At the LDA level, Pd4Pt2Ge3 (space group Amm2) (remark: doubtful: the cell and its end members may not have kept one structure) shows an energy of mixing from Pt2Ge and Pd2Ge in the P-62m structure of -24.47 meV/atom.